Computed values

HSE06 on r2SCAN geometries gives an O atom (bonded to 2 In and 1 Zn; 3.31 Å from the defect) at interstitial H (charge +1; as a hydroxyl; nearest metals In at 2.6 Å, In at 2.7 Å, In at 2.7 Å, Zn at 2.8 Å and Ga at 3.2 Å) in amorphous In-Ga-Zn oxide (In:Ga:Zn = 2:1:1) (remark: such values missed their lab check; a learned potential made the glass) a ¹⁷O quadrupole coupling C_Q (eQV_zz/h) of 4.50 MHz.
HSE06 on r2SCAN geometries predicts that an O atom (neighbours Zn at 1.92 Å (which has 4 O), Zn at 1.95 Å (4 O), Zn at 1.96 Å (4 O), Zn at 2.10 Å (3 O); 2.55 Å from the defect) at interstitial H (charge -1; as H on metal; nearest metals Zn at 1.7 Å, Zn at 2.0 Å, Zn at 2.2 Å, Zn at 3.0 Å and Ga at 3.2 Å) in a-GaZnO (Ga:Zn = 1:5) (remark: such values missed their lab check; a learned potential made the glass; usually not the lowest form at this charge) has a ¹⁷O quadrupole coupling C_Q (eQV_zz/h) of -2.41 MHz and an asymmetry parameter of the nuclear quadrupole interaction of 0.87.
HSE06 on r2SCAN geometries gives an O atom (bonded to 1 In and 2 Ga; 3.36 Å from the defect) at interstitial H (charge +1; as a hydroxyl; nearest metals Zn at 2.5 Å, In at 2.6 Å, In at 2.9 Å, In at 3.1 Å and Ga at 3.2 Å) in amorphous InGaZnO_x (In/Ga/Zn molar ratio 4/2/3) (remark: such values missed their lab check; a learned potential made the glass) a ¹⁷O quadrupole coupling C_Q (eQV_zz/h) of 5.60 MHz.
LAK on r2SCAN geometries gives an O atom (bonded to 2 In and 1 Zn at 1.91 to 2.08 Å) in a-InGaZnO4 (low density, 5.53 g/cc) (quenched sample no. 2, free of defects) (remark: such values missed their lab check; a learned potential made the glass) a ¹⁷O quadrupole coupling C_Q (eQV_zz/h) of 4.24 MHz.
r2SCAN predicts that an O atom (bonded to 1 Ga and 3 Zn; 3.25 Å from the defect) at interstitial H (charge -1; as a hydroxyl; nearest metals Ga at 2.4 Å, Zn at 2.5 Å, Zn at 2.5 Å, Zn at 2.6 Å and Zn at 3.0 Å) in a-GaZnO (Ga:Zn = 1:2) (remark: such values missed their lab check; a learned potential made the glass; it may ionize in a larger cell; metals trap two of the electrons, and in HSE06 such forms are almost never as stable as charge +1) has a ¹⁷O quadrupole coupling C_Q (eQV_zz/h) of 1.93 MHz and an asymmetry parameter of the nuclear quadrupole interaction of 0.78.
r2SCAN predicts that an O atom (bonded to 3 Ga at 1.86 to 1.89 Å) in amorphous InGaZnO_x (In/Ga/Zn molar ratio 1/3/2) (quenched sample no. 1, free of defects) (remark: such values missed their lab check; a learned potential made the glass) has a ¹⁷O quadrupole coupling C_Q (eQV_zz/h) of 5.63 MHz and an asymmetry parameter of the nuclear quadrupole interaction of 0.42.
r2SCAN predicts that an O atom (bonded to 1 In, 1 Ga and 2 Zn at 1.86 to 2.24 Å) in amorphous InGaZnO_x (In/Ga/Zn molar ratio 1/1/2) (quenched sample no. 6, free of defects) (remark: such values missed their lab check; a learned potential made the glass; the sign means little, as η is near 1) has a ¹⁷O quadrupole coupling C_Q (eQV_zz/h) of 2.43 MHz and an asymmetry parameter of the nuclear quadrupole interaction of 0.96.
HSE06 on r2SCAN geometries gives an O atom (bonded to 4 In; 3.13 Å from the defect) at an O vacancy holding one H (charge +1; as H on metal; the missing O was bonded to 4 In; nearest metals In at 2.2 Å, In at 2.2 Å, In at 2.3 Å, In at 2.3 Å and In at 3.4 Å) in amorphous InGaZnO_x (In/Ga/Zn molar ratio 10/1/1) (remark: such values missed their lab check; a learned potential made the glass) a ¹⁷O quadrupole coupling C_Q (eQV_zz/h) of -1.98 MHz.
HSE06 on r2SCAN geometries gives an O atom (bonded to 1 Ga and 2 Zn; 1.73 Å from the defect) at interstitial H (charge +1; as a hydroxyl; nearest metals Zn at 2.4 Å, Zn at 2.5 Å, Zn at 2.7 Å, Ga at 2.9 Å and In at 2.9 Å) in amorphous InGaZnO_x (In/Ga/Zn molar ratio 1/3/6) (remark: such values missed their lab check; a learned potential made the glass) a ¹⁷O quadrupole coupling C_Q (eQV_zz/h) of -4.24 MHz.
LAK on r2SCAN geometries predicts that an O atom (bonded to 3 In and 1 Ga; 3.37 Å from the defect) at interstitial H (charge -1; as a hydroxyl; nearest metals In at 2.5 Å, In at 2.5 Å, In at 2.8 Å, In at 3.0 Å and In at 3.1 Å) in a-InGaO (In:Ga = 3:1) (remark: such values missed their lab check; a learned potential made the glass; it may ionize in a larger cell; metals trap two of the electrons, and in HSE06 such forms are almost never as stable as charge +1; includes a lasting rearrangement of the glass) has a ¹⁷O quadrupole coupling C_Q (eQV_zz/h) of -3.78 MHz.
LAK on r2SCAN geometries predicts that an O atom (bonded to 2 In and 1 Ga; 1.84 Å from the defect) at an O vacancy holding two H (charge +2; as one H on metal and a hydroxyl; the missing O was bonded to 3 In and 1 Ga; nearest metals In at 2.2 Å, In at 2.2 Å, In at 2.3 Å, Ga at 2.4 Å and In at 3.1 Å) in amorphous In-Ga-Zn oxide (In:Ga:Zn = 4:1:1) (remark: such values missed their lab check; a learned potential made the glass) has a ¹⁷O quadrupole coupling C_Q (eQV_zz/h) of 3.60 MHz.
r2SCAN with semicore states predicts that an O atom (bonded to 4 In at 2.08 to 2.28 Å) in a-InGaO (In:Ga = 2:1) (quenched sample no. 1, free of defects) (remark: such values missed their lab check; a learned potential made the glass) has a ¹⁷O quadrupole coupling C_Q (eQV_zz/h) of -2.36 MHz.
r2SCAN gives an O atom (bonded to 3 In and 1 Zn; 2.92 Å from the defect) at an O vacancy holding one H (charge +1; as H on metal; the missing O was bonded to 2 In and 1 Zn; nearest metals In at 1.8 Å, Zn at 1.9 Å, In at 2.1 Å, In at 3.3 Å and Zn at 3.4 Å) in amorphous InGaZnO_x (In/Ga/Zn molar ratio 3/1/1) (remark: such values missed their lab check; a learned potential made the glass; includes a lasting rearrangement of the glass) a ¹⁷O quadrupole coupling C_Q (eQV_zz/h) of -2.23 MHz and an asymmetry parameter of the nuclear quadrupole interaction of 0.41.